Calculated properties

LaTiO (space group P4/nmm) / MACE-MPA-0 (machine-learned potential) / cell volume per atom 17.7 Å³ per atom
MgHgS$_2$ (space group R3m) / LDA / cell volume per atom 23.2 Å³ per atom